{"formula": "rocksalt titanium nitride", "case": "(001) biaxial strain, ε = +1.5%", "xc": "AM05", "remark": "without LO-TO splitting", "highest phonon wavenumber at q = 0 (without LO–TO splitting) [cm⁻¹]": 551}
{"formula": "ordered In0.2Al0.8", "sg": "R-3m", "xc": "PET-OMat-S (machine-learned potential)", "single-crystal elastic constant C44 [GPa]": 7.52}
{"formula": "NbN", "sg": "Fm-3m", "xc": "r2SCAN+rVV10", "density of states N(E) averaged over approximately EF ± 0.2 eV [states/eV per atom]": 0.435, "avg. Fermi velocity vF [10⁵ m/s]": 8.831}
{"formula": "ordered InP0.8As0.2", "sg": "Imm2", "xc": "DFT (PBE)", "bulk modulus [GPa]": 57}